DFT results

- bare W(110) versus amorphous Si3N4 with surface densities of 4.3 nm⁻² NH2 and 4.3 nm⁻² NH, initial uptake of HfCl4 after the inhibitor (dimethylamino)trimethylsilane (100 Pa; a layer with a one-molecule gap in each cell wherever it stays), p_precursor = 10 Pa: transition-state theory on r²SCAN+rVV10 (no better than guessing on published processes) (remark: this method missed its lab check on sticking probabilities; first steps on ideal surfaces, not a film's selectivity; one patch of a glass that a learned potential made; the slab has a lower form; this approach missed its lab check on selectivity; uptake on Si3N4 may be too high; uptake on W(110) may be too high) log10(R_W(110)/R_Si3N4) for uptake at 150 °C 0.0, log10(R_W(110)/R_Si3N4) for uptake at 250 °C 0.0, log10(R_W(110)/R_Si3N4) for uptake at 350 °C 0.0